First-principles data

- ScCoCuIn [F-43m], (110) surface, 6.6 Å film: PBEsol density of states N(E) averaged over approximately E_F ± 0.2 eV 0.759 states/eV per atom, largest local spin magnetic moment μ_spin 0.000 μ_B
- tetragonal U₂Co₂Sn [P4/mbm], (1 0 0) surface plane, 7.2-Å-thick slab: optPBE-vdW density of states N(E) averaged over approximately E_F ± 0.2 eV 1.866 states/eV per atom, spin polarization near E_F 51.37 %, largest local spin magnetic moment μ_spin 2.431 μ_B
- hexagonal SrPtIn [P6̄2m], (101̄0) surface plane, 13.1-Å-thick slab: SOGGA (remark: doubtful) density of states N(E) averaged over approximately E_F ± 0.2 eV 0.555 states/eV per atom
- trigonal Nb₄V₂Mo₃ [P3̄m1], (112̄0) surface plane, 6.7-Å-thick slab: PBEsol (remark: doubtful) density of states N(E) averaged over approximately E_F ± 0.2 eV 1.293 states/eV per atom